Calculated properties

We ran LAK with a full core hole on r2SCAN geometries on an O atom (neighbours Zn at 1.89 Å (which has 4 O), Zn at 1.91 Å (4 O), Zn at 1.93 Å (4 O)) in amorphous In-Zn-O with In:Zn = 1:5 (defect-free, quenched sample 1, 1 eV broadening, energy scale calibrated to ZnO's measured peak) (remark: such values missed their lab check; a learned potential made the glass) and found that its O K-edge absorption threshold (taken at a cross-section of 0.25 Mb) is 531.51 eV, its centroid energy of the O K-edge absorption spectrum between 528 and 548 eV is 538.48 eV, its energy position of peak 1 of 3 in the O K-edge X-ray absorption near-edge structure is 534.0 eV, its E_peak (O K-edge XAS, 2nd of 3 peaks) is 536.2 eV and its hν at O K-edge XAS peak 3 of 3 is 542.0 eV.
We ran r2SCAN+rVV10 on the etch step (*Si)2(*SiH)Si(OCH3) + HCl(g) → (*Si)2SiCl(OCH3) + *SiH2 (HCl breaking the Si-Si dimer bond) on Si(100)-(2×1):H with one H per dimer atom (1.18 nm² cell) (remark: its k-points omit Γ, so the gap may be too wide) and found that its calculated electronic band gap of the thin slab prior to the step, with surface states included is 1.65 eV, its calculated electronic band gap of the thin slab in the transition structure, with surface states included is 1.72 eV and its calculated gap between the highest occupied and lowest unoccupied levels of the thin slab with adsorbed products, including surface states is 1.72 eV.
We ran r2SCAN with HSE06 band edges on zirconium-site silver in PbZrO3 (Pbam) (with the pure elements as reservoirs) (remark: not checked against measurements) and found that its formation energy for EF in the middle of the band gap is 9.69 eV and its energetically most favorable charge state, Fermi level halfway between VBM and CBM is -3 e.
When a freestanding (101)-oriented rutile TiO2 (P42/mnm) film 6 cation layers thick (2×1 cell, with 1 × (O replaced by 2 Cl) on each face per 50 Å² cell) is calculated with r2SCAN+rVV10 (remark: not checked against measurements), the magnitude of the in-plane cation–anion polar displacement at the film center is 0.030 angstrom and the mid-film cation–anion polar displacement (out-of-plane magnitude) is 0.000 angstrom.
We ran PBEsol on an isolated Mn adatom at a close-packed step edge of V(110) (remark: functionals disagree on its spin) and found that its closest V contact distance at the base of the step is 2.08 angstrom, its qB at the foot of the step is -0.64 e and its magnitude of the Hirshfeld spin moment at the step's foot is 0.04 Bohr magnetons.
When an O atom (neighbours Ga at 1.85 Å (which has 5 O), Ga at 1.87 Å (5 O), In at 2.11 Å (6 O)) in amorphous mixed oxide of indium, gallium and zinc in the atomic proportions 1:2:1 (defect-free, quenched sample 7) is calculated with r2SCAN ΔSCF (remark: not checked against measurements; a learned potential made the glass), the oxygen 1s core-level binding energy minus its mean value in the film without defects is -0.58 eV.
We ran TASK on r2SCAN+rVV10 geometries on 2H-WSe2:P (P63/mmc, [P] = 3.2×10²⁰ cm⁻³, 1% of Se sites) (bulk layered crystal, periodic array of neutral dopants, at the undoped r2SCAN+rVV10 lattice, no spin-orbit coupling) (remark: not checked against measurements) and found that its EV(doped) − EV(undoped) with the host cores aligned is 0.072 eV, its spectral weight retained by the valence band edge is 92 %, its P contribution to the valence band maximum is 3.4 %, its host-core-aligned shift of the conduction band minimum (CBM) with doping is 0.016 eV, its band-unfolding weight of the CBM state is 99 % and its P character of the CBM is 0.1 %.
We ran ωB97M-V//ωB97X-D3(BJ) on the gas-phase ligand exchange SiH3N(CH3)2 + BBr3 → SiH2BrN(CH3)2 + BHBr2 and found that its Eckart κ(T) for the highest transition state at T = 100 °C is 1, its Eckart κ(T) for the highest transition state at T = 200 °C is 1, its Eckart κ(T) for the highest transition state at T = 300 °C is 1 and its Eckart κ(T) for the highest transition state at T = 400 °C is 1.